Computed values

compound & method & energy from the start [eV] \\
\hline
Si: the Si(001) surface with 1 B, 1 C, 1 Si and 1 H added, structure 519ca9 & PBEsol & -1.65 \\